First-principles data

Within DFT-PBEsol, the (0001) surface of Cd-In compound CdIn3 (P6_3/mmc) (thickness t = 5.4 Å) (remark: doubtful) is found to have a density of states at the Fermi energy of 0.333 states/eV per atom.

Within PW91, the (010) surface of Zr-Nb compound ZrNb2 (Fmmm) (thickness t = 4.9 Å) (remark: doubtful) is found to have a density of states at the Fermi energy of 1.823 states/eV per atom.

Within WC, AlBP2 (Cm) is found to have a density of states at the Fermi energy of 0.173 states/eV per atom.

Within DFT-PBE, the (0001) surface of titanium germanide TiGe (P6_3/mmc) (thickness t = 10.1 Å) is found to have a density of states at the Fermi energy of 0.237 states/eV per atom.

the tantalum titanium silicide TaTiSi2 (Pmc2_1) was studied in r2SCAN+SOC (remark: doubtful), where its density of states at the Fermi energy equals 0.432 states/eV per atom.

Within RPBE, the (010) surface of marcasite FeTe2 (Pnnm) (12.5 Å film) (remark: doubtful) is found to have a density of states at the Fermi energy of 0.550 states/eV per atom.

Within DFT-PBE, a (010)-oriented film of calcium zirconium silicide CaZrSi2 (~8 Å thick, indexed on the ordered crystal's axes, outermost Ca replaced by La) (remark: doubtful) is found to have a density of states at the Fermi energy of 0.882 states/eV per atom.

A sheet of TiSnS2Se2 (Pm) (1 layer) was studied in DFT (LDA), where its density of states at the Fermi energy equals 0.199 states/eV per atom.

A two-dimensional crystal of SbGaSe2Te (R3m) (3-layer-thick film) was studied in DFT-r2SCAN, where its density of states at the Fermi energy equals 0.121 states/eV per atom.

Within DFT-PBEsol, hexagonal Ag2O (P-3m1) is found to have a density of states at the Fermi energy of 0.686 states/eV per atom and a mean Fermi velocity ⟨vF⟩ of 3.583 10⁵ m/s.

Within DFT-PBEsol, Ni (001) (thickness t = 8.7 Å) is found to have a density of states at the Fermi energy of 1.722 states/eV per atom, a DOS spin polarization near EF of -81.23 % and a highest spin magnetic moment among all atomic sites of 0.758 Bohr magnetons.

Within LDA (VWN), TaS2 (R-3m) is found to have a density of states at the Fermi energy of 0.499 states/eV per atom and a mean Fermi velocity ⟨vF⟩ of 5.911 10⁵ m/s.

Within DFT-PBE, 1T-PtSe2 (P-3m1) is found to have a density of states at the Fermi energy of 0.264 states/eV per atom and a mean Fermi velocity ⟨vF⟩ of 3.984 10⁵ m/s.

The (001) surface of Ir2Al9 (P21/c) (13.1 Å film) was studied in DFT-PBE, where its density of states at the Fermi energy equals 0.334 states/eV per atom.

The (001) surface of calcium indium nitride Ca2InN (Cmcm) (thickness t = 5.0 Å) was studied in DFT-r2SCAN (remark: doubtful), where its density of states at the Fermi energy equals 0.423 states/eV per atom.

Within DFT-PBEsol, MnP-type PdSi (001) (thickness t = 9.1 Å) is found to have a density of states at the Fermi energy of 0.532 states/eV per atom.